First-principles data

Ge2O6Pb [P-31m]
functional: PBEsol
magnetization M: 0.00 μ_B/atom

Ga3GdNiZn [Cmcm]
functional: r²SCAN+rVV10
magnetization M: 0.00 μ_B/atom

AgMgPb [F-43m]
functional: r2SCAN
magnetization M: 0.00 μ_B/atom

Ba2BiLaO6 [Fm-3m]
functional: PBEsol
magnetization M: 0.00 μ_B/atom

Lu12Ni2Tl3 [I4/mmm]
functional: r2SCAN
magnetization M: 0.00 μ_B/atom

PtRuO4 [Cmmm]
functional: r2SCAN
magnetization M: 0.00 μ_B/atom

Cl2TeZn2 [P212121]
functional: r²SCAN+D4
magnetization M: 0.00 μ_B/atom

K2LaBiTe4 [R-3m]
functional: HSE06+D3
magnetization M: 0.00 μ_B/atom

K2O5SrW [Cmcm]
functional: r2SCAN
magnetization M: 0.00 μ_B/atom

Cs2PbHgF6 [R-3]
functional: r²SCAN+rVV10
magnetization M: 0.00 μ_B/atom

AgBI4 [Cc]
functional: r2SCAN
magnetization M: 0.00 μ_B/atom

CN [Pnnm]
functional: r2SCAN
magnetization M: 0.00 μ_B/atom

h-PRuZr
functional: r2SCAN
magnetization M: 0.00 μ_B/atom

B4ReV3 [Cm]
functional: PBE
magnetization M: 0.00 μ_B/atom

N3WY [Pna21]
functional: r2SCAN
magnetization M: 0.00 μ_B/atom

BaNb2O6 [Pmma]
functional: r2SCAN
magnetization M: 0.00 μ_B/atom